First-principles data

| Compound | Space group | Functional | Modulus of elasticity in shear [GPa] | Young's modulus E [GPa] |
|---|---|---|---|---|
| Mg2SnO4 | P-3m1 | r2SCAN meta-GGA | 47 | 123 |